MoSeTe, atomically thin sheet, +1% biaxial strain in its plane by PET-MAD-S 1.6 (machine-learned potential) => lowest optical phonon at the zone centre (negative if imaginary) 128.1 cm⁻¹
ScLa₂InO₆ (R3) by MACE-MPA-0 (machine-learned potential) => lowest optical phonon at the zone centre (negative if imaginary) 104.3 cm⁻¹
ordered In₀.₅Al₀.₅Sb (P4̄m2) by r2SCAN meta-GGA => lowest optical phonon at the zone centre (negative if imaginary) 53.78 cm⁻¹
3R-CuInO₂, +2.25% biaxial strain in the (11-20) plane by PW91 => lowest optical phonon at the zone centre (negative if imaginary) 119.2 cm⁻¹
LiF (Fm-3m), +0.8% uniaxial strain along [001] by DFT (PBEsol) => lowest optical phonon at the zone centre (negative if imaginary) 281.5 cm⁻¹, mean electronic relative permittivity 2.082, long-wavelength refractive index (mean over directions) 1.443, birefringence (extraordinary less ordinary index) 0.002; vs measured: unstrained LiF (Fm-3m): electronic permittivity = 1.9 (from n squared), refractive index = 1.445 (single crystal, at 193.5 nm)
hcp Re by MACE-MPA-0 (machine-learned potential) => lowest optical phonon at the zone centre (negative if imaginary) 72.96 cm⁻¹
Ga3SbN4 (P-43m) by GFN1-xTB (tight binding) => lowest optical phonon at the zone centre (negative if imaginary) 83.85 cm⁻¹
GeSn₆C (Pm) by MACE-MPA-0 (machine-learned potential) => lowest optical phonon at the zone centre (negative if imaginary) 33.40 cm⁻¹
La₂NiCuSb₄ (P4̄m2) by PET-OMat-S (machine-learned potential) => lowest optical phonon at the zone centre (negative if imaginary) 12.36 cm⁻¹
LiZnN (F-43m) by DFT-LDA => lowest optical phonon at the zone centre (negative if imaginary) 356.8 cm⁻¹
HfSe₂, atomically thin sheet, +1.6% uniaxial strain in its plane, at right angles to a shortest lattice vector by MACE-MPA-0 (machine-learned potential) => lowest optical phonon at the zone centre (negative if imaginary) 106.5 cm⁻¹
GeSb₂SeTe₃, atomically thin sheet, +4% biaxial strain in its plane by r2SCAN meta-GGA => lowest optical phonon at the zone centre (negative if imaginary) 25.85 cm⁻¹
wurtzite AlN (P63mc), +0.8% uniaxial strain along [0001] by DFT (PBE) => lowest optical phonon at the zone centre (negative if imaginary) 233.2 cm⁻¹
As2S3, sheet by DFT (PBEsol) => lowest optical phonon at the zone centre (negative if imaginary) 33.71 cm⁻¹
NiTe (P63/mmc), on the lattice of CrTe by PET-OMat-S (machine-learned potential) => lowest optical phonon at the zone centre (negative if imaginary) -40.41 cm⁻¹
ordered Si₀.₅Ge₀.₅ (Pmna) by Tersoff (force field) => lowest optical phonon at the zone centre (negative if imaginary) 118.9 cm⁻¹
4H-GeC (P6₃mc), +1% biaxial strain in the (0001) plane by r2SCAN meta-GGA => lowest optical phonon at the zone centre (negative if imaginary) 123.4 cm⁻¹
ordered W₀.₅Mo₀.₅ (Cmmm), +1% biaxial strain in the (010) plane by EAM (force field) => lowest optical phonon at the zone centre (negative if imaginary) 143.3 cm⁻¹
Pd₂BiSn (P6̄m2) by DFT (PBE) => lowest optical phonon at the zone centre (negative if imaginary) 86.62 cm⁻¹
MnCoPdCu (Pmm2) by MACE-MPA-0 (machine-learned potential) => lowest optical phonon at the zone centre (negative if imaginary) 114.9 cm⁻¹
ordered MoS₁.₅Se₀.₅ (P3m1), +1.5% uniaxial strain along [1-100] by GFN1-xTB (tight binding) (remark: doubtful: it relaxed to a cell whose proportions differ from the given one's by over 8%) => lowest optical phonon at the zone centre (negative if imaginary) 19.21 cm⁻¹
ordered Sn₀.₅Si₀.₅C (R3m), on the lattice of PbSiC2 by PET-OMat-S (machine-learned potential) => lowest optical phonon at the zone centre (negative if imaginary) 175.0 cm⁻¹
Sr₂PdO₃ (Immm), +1.5% biaxial strain in the (100) plane, other dimensions held by r2SCAN meta-GGA => lowest optical phonon at the zone centre (negative if imaginary) -65.03 cm⁻¹
ordered Si₀.₅Ge₀.₅O₂ (Cmmm) by DFT (PBE) => lowest optical phonon at the zone centre (negative if imaginary) 184.9 cm⁻¹, mean electronic relative permittivity 3.941
CaF2-type CoSi₂ by SevenNet-l3i5 (machine-learned potential) => lowest optical phonon at the zone centre (negative if imaginary) 286.1 cm⁻¹
HfTiS4 (Cmmm) by PET-OMAD-S (machine-learned potential) => lowest optical phonon at the zone centre (negative if imaginary) 39.87 cm⁻¹
NaInRe₂O₈ (I4̄) by DFT (PBEsol) => lowest optical phonon at the zone centre (negative if imaginary) 36.92 cm⁻¹
CdZnSSe (Pmm2), +1.5% biaxial strain in the (100) plane by MACE-MPA-0 (machine-learned potential) => lowest optical phonon at the zone centre (negative if imaginary) 58.03 cm⁻¹
In₂GaPSb₂ (I4̄m2), +2% uniaxial strain along [001] by r2SCAN meta-GGA => lowest optical phonon at the zone centre (negative if imaginary) 48.42 cm⁻¹
Ti₂W₂CoCu₃ (I4mm) by EAM (force field) (remark: doubtful: it relaxed to a cell whose proportions differ from the given one's by over 8%) => lowest optical phonon at the zone centre (negative if imaginary) 99.04 cm⁻¹
ordered AlP₀.₅As₀.₅ (R3m), at 1 GPa by DFT (PBE) => lowest optical phonon at the zone centre (negative if imaginary) 88.50 cm⁻¹
β-GaS by vdW-DF-C09 => lowest optical phonon at the zone centre (negative if imaginary) 34.11 cm⁻¹